## tetragonal Cu2Ag5 in I4/mmm
r2SCAN results
principal EFG component Vzz at the Cu site: -0.27 ×10²¹ V/m²
EFG asymmetry (Cu): 0.00
absolute value of the nuclear quadrupole coupling constant of copper: 1.42 MHz
highest-frequency Cu NQR line: 0.709 MHz

## monoclinic Yb2YSbO6 in P2_1/c
r2SCAN results
principal EFG component Vzz at the Y site: 3.42 ×10²¹ V/m²
EFG asymmetry (Y): 0.43
principal EFG component Vzz at the Sb site: -2.35 ×10²¹ V/m²
EFG asymmetry (Sb): 0.88
absolute value of the nuclear quadrupole coupling constant of antimony: 30.9 MHz
highest-frequency Sb NQR line: 8.32 MHz

## TiFe4Pd in F-43m
r2SCAN results
principal EFG component Vzz at the Ti site: 0.00 ×10²¹ V/m²
principal EFG component Vzz at the Fe site: -5.94 ×10²¹ V/m²
EFG asymmetry (Fe): 0.00
principal EFG component Vzz at the Pd site: 0.00 ×10²¹ V/m²

## Rb2AuGaH6 in Cm
r2SCAN results
principal EFG component Vzz at the Rb site: 2.47 ×10²¹ V/m²
EFG asymmetry (Rb): 0.66
absolute value of the nuclear quadrupole coupling constant of rubidium: 7.96 MHz
highest-frequency Rb NQR line: 4.25 MHz
principal EFG component Vzz at the Ga site: -1.39 ×10²¹ V/m²
EFG asymmetry (Ga): 0.69

## tetragonal LaAgAuAl2 in I-4m2
r2SCAN results
principal EFG component Vzz at the Al site: 0.41 ×10²¹ V/m²
EFG asymmetry (Al): 0.99
absolute value of the nuclear quadrupole coupling constant of aluminum: 1.44 MHz
highest-frequency Al NQR line: 0.381 MHz

## orthorhombic Mg2CoRuSb2 in Ibam
r2SCAN results
principal EFG component Vzz at the Mg site: -0.68 ×10²¹ V/m²
EFG asymmetry (Mg): 0.01
absolute value of the nuclear quadrupole coupling constant of magnesium: 3.27 MHz
highest-frequency Mg NQR line: 0.980 MHz
principal EFG component Vzz at the Co site: -2.97 ×10²¹ V/m²
EFG asymmetry (Co): 0.08

## SrCoTaO5 in C2/c
r2SCAN+U results
principal EFG component Vzz at the Sr site: 11.1 ×10²¹ V/m²
EFG asymmetry (Sr): 0.10
absolute value of the nuclear quadrupole coupling constant of strontium: 81.7 MHz
highest-frequency Sr NQR line: 13.6 MHz
principal EFG component Vzz at the Co site: -14.8 ×10²¹ V/m²
EFG asymmetry (Co): 0.36

## tetragonal SrLaSe2F in P4/nmm
r2SCAN+rVV10 results
principal EFG component Vzz at the Sr site: 4.31 ×10²¹ V/m²
EFG asymmetry (Sr): 0.00
absolute value of the nuclear quadrupole coupling constant of strontium: 31.8 MHz
highest-frequency Sr NQR line: 5.30 MHz
principal EFG component Vzz at the La site: -8.09 ×10²¹ V/m²
EFG asymmetry (La): 0.00

## Mo2Fe3Ni in P63/mmc
r2SCAN results
principal EFG component Vzz at the Mo site: 0.99 ×10²¹ V/m²
EFG asymmetry (Mo): 0.00
absolute value of the nuclear quadrupole coupling constant of molybdenum: 0.526 MHz
highest-frequency Mo NQR line: 0.158 MHz
principal EFG component Vzz at the Fe site: -3.70 ×10²¹ V/m²
EFG asymmetry (Fe): 0.00

## tetragonal K2BaNp2S7 in I4/mmm
r2SCAN+rVV10 results
principal EFG component Vzz at the K site: -0.61 ×10²¹ V/m²
EFG asymmetry (K): 0.08
absolute value of the nuclear quadrupole coupling constant of potassium: 0.896 MHz
highest-frequency K NQR line: 0.449 MHz
principal EFG component Vzz at the Ba site: -1.31 ×10²¹ V/m²
EFG asymmetry (Ba): 0.30

## monoclinic NaCrCl4 in C2/c
r2SCAN+U+rVV10 results
principal EFG component Vzz at the Na site: -0.72 ×10²¹ V/m²
EFG asymmetry (Na): 0.57
absolute value of the nuclear quadrupole coupling constant of sodium: 1.81 MHz
highest-frequency Na NQR line: 0.951 MHz
principal EFG component Vzz at the Cr site: 1.32 ×10²¹ V/m²
EFG asymmetry (Cr): 0.02

## orthorhombic MnCo6Al5 in Cmmm
r2SCAN results
principal EFG component Vzz at the Mn site: -1.09 ×10²¹ V/m²
EFG asymmetry (Mn): 0.35
absolute value of the nuclear quadrupole coupling constant of manganese: 8.73 MHz
highest-frequency Mn NQR line: 2.56 MHz

## Sr2Ag2NiO2Se2 in I4/mmm
r2SCAN results
principal EFG component Vzz at the Ni site: 15.7 ×10²¹ V/m²
EFG asymmetry (Ni): 0.00
absolute value of the nuclear quadrupole coupling constant of nickel: 61.4 MHz
highest-frequency Ni NQR line: 30.7 MHz
principal EFG component Vzz at the O site: 8.05 ×10²¹ V/m²
EFG asymmetry (O): 0.27

## tetragonal KPrTe4 in P4/nbm
r2SCAN+rVV10 results
principal EFG component Vzz at the K site: -0.26 ×10²¹ V/m²
EFG asymmetry (K): 0.00
absolute value of the nuclear quadrupole coupling constant of potassium: 0.381 MHz
highest-frequency K NQR line: 0.190 MHz
principal EFG component Vzz at the Te site: 72.6 ×10²¹ V/m²
EFG asymmetry (Te): 0.15

## MgZn2BeO4 in I-42m
r2SCAN results
principal EFG component Vzz at the O site: -3.10 ×10²¹ V/m²
EFG asymmetry (O): 0.16
absolute value of the nuclear quadrupole coupling constant of oxygen: 1.92 MHz
highest-frequency O NQR line: 0.572 MHz

## monoclinic CuAu3Ge in P2_1/m
r2SCAN results
principal EFG component Vzz at the Cu site: 1.32 ×10²¹ V/m²
EFG asymmetry (Cu): 0.41
absolute value of the nuclear quadrupole coupling constant of copper: 7.02 MHz
highest-frequency Cu NQR line: 3.61 MHz
principal EFG component Vzz at the Ge site: 3.20 ×10²¹ V/m²
EFG asymmetry (Ge): 0.66

## tetragonal ZrInSn2 in P4/mmm
r2SCAN results
principal EFG component Vzz at the Zr site: 1.15 ×10²¹ V/m²
EFG asymmetry (Zr): 0.00
absolute value of the nuclear quadrupole coupling constant of zirconium: 4.90 MHz
highest-frequency Zr NQR line: 1.47 MHz
principal EFG component Vzz at the In site: -20.5 ×10²¹ V/m²
EFG asymmetry (In): 0.00

## AgZn2Al in Pmmm
r2SCAN results
principal EFG component Vzz at the Al site: -1.48 ×10²¹ V/m²
EFG asymmetry (Al): 0.55
absolute value of the nuclear quadrupole coupling constant of aluminum: 5.26 MHz
highest-frequency Al NQR line: 1.50 MHz

## chalcopyrite ZnSnP2
r2SCAN results
principal EFG component Vzz at the Zn site: -0.198 ×10²¹ V/m²
EFG asymmetry (Zn): 0.00
absolute value of the nuclear quadrupole coupling constant of zinc: 0.583 MHz
highest-frequency Zn NQR line: 0.175 MHz
principal EFG component Vzz at the Sn site: 0.28 ×10²¹ V/m²
EFG asymmetry (Sn): 0.00

## trigonal Gd2PCl2 in P-3m1
r2SCAN+rVV10 results
principal EFG component Vzz at the Cl site: -1.17 ×10²¹ V/m²
EFG asymmetry (Cl): 0.06
absolute value of the nuclear quadrupole coupling constant of chlorine: 2.30 MHz
highest-frequency Cl NQR line: 1.15 MHz

## rhombohedral LiSbF6 in R-3
r2SCAN results
principal EFG component Vzz at the Li site: -0.014 ×10²¹ V/m²
EFG asymmetry (Li): 0.00
absolute value of the nuclear quadrupole coupling constant of lithium: 0.014 MHz
highest-frequency Li NQR line: 0.007 MHz
principal EFG component Vzz at the Sb site: -0.48 ×10²¹ V/m²
EFG asymmetry (Sb): 0.00

## cristobalite-type BAsO4 in I-4
r2SCAN results
principal EFG component Vzz at the B site: -0.008 ×10²¹ V/m²
EFG asymmetry (B): 0.00
absolute value of the nuclear quadrupole coupling constant of boron: 0.0075 MHz
highest-frequency B NQR line: 0.0037 MHz
principal EFG component Vzz at the As site: -0.48 ×10²¹ V/m²
EFG asymmetry (As): 0.00

## orthorhombic (NH4)2PO3F in Pna2_1
r2SCAN+rVV10 results
principal EFG component Vzz at the P site: 8.41 ×10²¹ V/m²
EFG asymmetry (P): 0.26
principal EFG component Vzz at the F site: 16.1 ×10²¹ V/m²
EFG asymmetry (F): 0.02

## monoclinic Rb2NaLaBr6 in P2_1/c
r2SCAN+rVV10 results
principal EFG component Vzz at the Rb site: -1.32 ×10²¹ V/m²
EFG asymmetry (Rb): 0.22
absolute value of the nuclear quadrupole coupling constant of rubidium: 4.25 MHz
highest-frequency Rb NQR line: 2.14 MHz
principal EFG component Vzz at the Na site: 0.16 ×10²¹ V/m²
EFG asymmetry (Na): 0.87

## hexagonal WMoNi2P4 in P-6m2
r2SCAN results
principal EFG component Vzz at the Ni site: -2.03 ×10²¹ V/m²
EFG asymmetry (Ni): 0.00
absolute value of the nuclear quadrupole coupling constant of nickel: 7.93 MHz
highest-frequency Ni NQR line: 3.97 MHz

## Ba2UVO6 in R-3m
r2SCAN+U results
principal EFG component Vzz at the Ba site: 1.07 ×10²¹ V/m²
EFG asymmetry (Ba): 0.00
absolute value of the nuclear quadrupole coupling constant of barium: 6.09 MHz
highest-frequency Ba NQR line: 3.05 MHz
principal EFG component Vzz at the V site: 7.78 ×10²¹ V/m²
EFG asymmetry (V): 0.00

## PaHI6 in C2/m
r2SCAN+rVV10 results
principal EFG component Vzz at the Pa site: 21.6 ×10²¹ V/m²
EFG asymmetry (Pa): 0.14
principal EFG component Vzz at the H site: 0.45 ×10²¹ V/m²
EFG asymmetry (H): 0.13
absolute value of the nuclear quadrupole coupling constant of hydrogen: 0.031 MHz
highest-frequency H NQR line: 0.024 MHz

## orthorhombic Sr2AmO4 in Pbam
r2SCAN results
principal EFG component Vzz at the Sr site: -4.96 ×10²¹ V/m²
EFG asymmetry (Sr): 0.54
absolute value of the nuclear quadrupole coupling constant of strontium: 36.6 MHz
highest-frequency Sr NQR line: 5.95 MHz

## U3Ni3Sn4 in I-43d
r2SCAN results
principal EFG component Vzz at the Ni site: -1.10 ×10²¹ V/m²
EFG asymmetry (Ni): 0.84
absolute value of the nuclear quadrupole coupling constant of nickel: 4.29 MHz
highest-frequency Ni NQR line: 2.39 MHz
principal EFG component Vzz at the Sn site: 6.19 ×10²¹ V/m²
EFG asymmetry (Sn): 0.16

## PdAuZn in I4mm
r2SCAN results
principal EFG component Vzz at the Pd site: 1.66 ×10²¹ V/m²
EFG asymmetry (Pd): 0.00
absolute value of the nuclear quadrupole coupling constant of palladium: 26.5 MHz
highest-frequency Pd NQR line: 7.96 MHz
principal EFG component Vzz at the Zn site: 0.51 ×10²¹ V/m²
EFG asymmetry (Zn): 0.00

## hexagonal V5Si3 in P6_3/mcm
r2SCAN results
principal EFG component Vzz at the Si site: 3.32 ×10²¹ V/m²
EFG asymmetry (Si): 0.77

## orthorhombic Lu3Pd2Ga9 in Immm
r2SCAN results
principal EFG component Vzz at the Pd site: 2.00 ×10²¹ V/m²
EFG asymmetry (Pd): 0.35
absolute value of the nuclear quadrupole coupling constant of palladium: 31.9 MHz
highest-frequency Pd NQR line: 9.34 MHz